Al2ScInN4 (P4mm) was studied in PET-OMAD-S (machine-learned potential), where its bulk modulus B equals 205 GPa.